{"formula": "tantalum-doped anatase TiO2 (I41/amd), 6.25% Ti-site substitution, 1.8×10²¹ cm⁻³", "case": "non-SOC calculation, ordered array of neutral impurities, host at its undoped r2SCAN lattice constants", "xc": "LAK on r2SCAN geometries", "remark": "the same calculation in HSE06 missed its lab check", "computed change in the band gap on doping (between the host-like band edges) [eV]": 0.145}
{"formula": "cerium-doped anatase TiO2 (I41/amd), 1.56% Ti-site substitution, 4.6×10²⁰ cm⁻³", "case": "non-SOC calculation, ordered array of neutral impurities, host at its undoped r2SCAN lattice constants", "xc": "LAK on r2SCAN geometries", "remark": "the same calculation in HSE06 missed its lab check", "computed change in the band gap on doping (between the host-like band edges) [eV]": 0.024}
{"formula": "cubic BN (F-43m) with Ge on 3.12% of the B sites (2.7×10²¹ cm⁻³)", "case": "periodic array of neutral dopants, at the undoped r2SCAN lattice, no spin-orbit coupling", "xc": "TASK on r2SCAN geometries", "remark": "the same calculation in HSE06 missed its lab check", "computed change in the band gap on doping (between the host-like band edges) [eV]": -0.195}
{"formula": "In2O3 (Ia-3) with La on 1.56% of the In sites (4.8×10²⁰ cm⁻³)", "case": "periodic array of neutral dopants, site beside 6 O, at the undoped r2SCAN lattice, site symmetry 2, no spin-orbit coupling", "xc": "TASK on r2SCAN geometries", "remark": "the same calculation in HSE06 missed its lab check; another form is close in energy, and other methods may prefer it", "computed change in the band gap on doping (between the host-like band edges) [eV]": 0.066}